Computed values

PBE0-D3(BJ)//ωB97X-D3(BJ) run on gas-phase dissociative electron attachment e⁻ + IrCp(C2Me2) → Ir(C2Me2) + Cp⁻, C2Me2: 2-butyne (remark: not checked against measurements) finished: Eth (thermochemical, 0 K) = 3.13 eV